Computed values

KSrP (space group F$\bar{4}$3m, No. 216) | rSCAN (remark: doubtful) | hole mass (harmonic mean over directions): 1.447 m_e
RbCdIrI$_4$Cl$_2$ (space group C2, No. 5) | BEEF-vdW (remark: doubtful) | hole mass (harmonic mean over directions): 1.907 m_e
Ag$_2$GeS$_3$ (space group Cc, No. 9) | r²SCAN | hole mass (harmonic mean over directions): 0.513 m_e
AlSiSe (space group R$\bar{3}$m, No. 166) | rVV10 | hole mass (harmonic mean over directions): 0.301 m_e | shear modulus (Hill average): 22.33 GPa | Young's modulus (Hill average): 56.41 GPa | elastic constant C11: 110.7 GPa | elastic constant C12: 30.99 GPa
ordered Sn$_{0.5}$Ge$_{0.5}$Se$_{0.5}$Te$_{0.5}$ (space group Pmn2$_1$, No. 31) | TASK | hole mass (harmonic mean over directions): 0.285 m_e
CdPb$_3$Se$_3$Te (space group R3m, No. 160) | PBEsol+U | hole mass (harmonic mean over directions): 0.448 m_e
MgBeHg$_2$S$_4$ (space group I$\bar{4}$2m, No. 121) | GLLB-SC | hole mass (harmonic mean over directions): 0.426 m_e
Na$_3$AgCl$_3$Br (space group Pm$\bar{3}$m, No. 221) | WC (remark: doubtful) | hole mass (harmonic mean over directions): 0.794 m_e
K$_2$Li$_2$SnTe$_4$ (space group Fmm2, No. 42) | GGA-PBEsol | hole mass (harmonic mean over directions): 0.626 m_e | shear modulus (Hill average): 10.79 GPa | Young's modulus (Hill average): 27.05 GPa | Poisson's ratio (Hill average): 0.253 | longitudinal speed of sound in a polycrystal: 2.743 km/s
BeGePAs (space group I2$_1$2$_1$2$_1$, No. 24) | r²SCAN | hole mass (harmonic mean over directions): 0.240 m_e
B5P3AsSb (space group R3m) | MS1 | hole mass (harmonic mean over directions): 0.321 m_e
Cu$_8$SeO$_3$ (space group F$\bar{4}$3m, No. 216) | r²SCAN | hole mass (harmonic mean over directions): 0.497 m_e | highest zone-centre vibration of the computed cell: 716.8 cm⁻¹
ordered Si$_{0.75}$Ge$_{0.25}$S (space group Cm, No. 8) | HSE06+D3(BJ) | hole mass (harmonic mean over directions): 0.292 m_e | highest zone-centre vibration of the computed cell: 600.9 cm⁻¹ | energy of mixing from SiS and GeS in the Cmc21 structure: 1.068 meV/atom
Ag2ZnGeS4 (space group I-42m) | r²SCAN | hole mass (harmonic mean over directions): 0.399 m_e | highest zone-centre vibration of the computed cell: 374.6 cm⁻¹
Bi$_3$AsSe$_3$Te$_3$ (space group R3m, No. 160) | vdW-DF-cx | hole mass (harmonic mean over directions): 0.242 m_e
NbRhPb (space group F-43m) | HSE (remark: doubtful) | hole mass (harmonic mean over directions): 0.613 m_e